First-principles data

- Ti5AlSn2 (I4/mcm), (100) surface, 10.5 Å film: LDA work function 4.40 eV
- Ba$_2$Pd$_6$AlSb(11$\bar{2}$0) surface (R$\bar{3}$m), 13.7 Å film: vdW-DF3-opt2 (remark: doubtful: the cells may differ in a second way, such as a distortion that only some of them made, so their differences needn't come from the stated change) work function 4.26 eV
- SrV$_3$O$_8$(110) surface (C2/m), 14.0 Å film: PBEsol work function 4.65 eV
- Cu8Al3 (C2/m), (100) surface, 4.0 Å film: vdW-DF3-opt2 work function 4.71 eV
- CoPt2Al4 (R-3m), (0001) surface, 20.3 Å film: PBEsol (remark: doubtful) work function 4.22 eV
- Y$_5$Ir$_2$, film, in (001) orientation,, about 7 Å thick, with Ru for the outermost Ir: HSE12+SOC work function 3.12 eV
- Ag$_3$InGa$_3$(0001) surface (P6$_3$/mmc), 7.1 Å film: PBEsol work function 4.34 eV
- Co$_4$Ni$_5$(001) surface (I4/mmm), 6.9 Å film: r2SCAN+rVV10 work function 4.71 eV